Crystal & System & Method & Result \\
\hline
α-cristobalite SiO2(101) with 4.9 single silanols per nm² & N atom (in a molecule with no bond to the surface; bonded to 2 H and C; accepting an H bond from O, donating an H bond to O) of intact adsorbed (3-aminopropyl)triethoxysilane, coverage 0.61 per nm² & r2SCAN on r2SCAN+rVV10 geometries & Bader charge on N in the ground state -1.20 e; Bader charge of N with the core hole (hole charge included) -1.25 e; Bader electron gain ΔN of the adsorbate in response to core ionization (overestimates the transferred charge) 0.12 \\
β-Si$_{3}$N$_{4}$ & C–P complex (CSi–PSi), charge -1 & r2SCAN meta-GGA & Bader charge of one N atom 1.4 Å from the defect center -2.15 e; N Bader charge averaged over 2 atoms located 1.9 Å from the center of the defect -1.90 e; N Bader charge averaged over 2 atoms located 2.4 Å from the center of the defect -2.25 e; Bader charge of one N atom 2.7 Å from the defect center -1.90 e; Bader charge of one Si atom 2.9 Å from the defect center 3.09 e; Bader charge of one Si atom 3.0 Å from the defect center 3.07 e \\